First-principles data

Crystal; Symmetry; System; Functional; Remark; Result
Y3ReO8; Cmcm; -; DFT-PBEsol; -; ΔHf -2.93 eV/atom
TaVN2; P3m1; -; DFT-PBEsol; -; ΔHf -1.11 eV/atom
Mg5Zn2O7; C2/m; +1.5% uniaxial strain along [010]; MACE-MPA-0+D3(BJ) (machine-learned potential); -; "E_strained − E_unstrained 1.384 meV per atom; axial stress under uniaxial loading (tensile positive) 3.043 GPa"
VNiCu; Imm2; -; PET-OMat-S (machine-learned potential); -; mean atomic volume 11.8 Å3/atom
WAl; Cmmm; -; DFT-PBEsol; without LO-TO splitting; maximum zone-center phonon frequency (no LO-TO splitting) 360 cm^-1
PbBiSbTe4; I-4m2; at 2 GPa; PET-OMat-S (machine-learned potential); -; mean atomic volume 34.8 Å3/atom
ordered SnGe0.5Si1.5N4; Pm; +1.2% biaxial strain in the (001) plane; DFT-PBEsol; -; "unit-cell parameter a 8.083 Å; unit-cell parameter b 3.130 Å; c 7.975 Å; crystal density 4.737 g/cm3; average nearest-neighbor distance 1.795 Å; min. Sn–1NN distance 1.965 Å"
rock salt scandium monoselenide; Fm-3m; +0.8% uniaxial strain along [111]; MACE-MPA-0 (machine-learned potential); without LO-TO splitting; maximum zone-center phonon frequency (no LO-TO splitting) 192 cm^-1
GaBN2; R3m; at 5 GPa; DFT (r2SCAN); -; mean atomic volume 8.5 Å3/atom
gallium(III) nitride; -; two-dimensional crystal; PET-OMat-S (machine-learned potential); -; in-plane ⟨Y2D⟩ 104.6 N/m
Mo3WSe8; Imm2; -; PBE+D3(BJ); -; ΔHf -0.65 eV/atom
ordered Cd0.5Hg0.5Se; P3m1; -4.5% biaxial strain in the (11-20) plane; PBE+D3; -; lowest ω_opt(Γ) (< 0 if imaginary) 18.67 cm^-1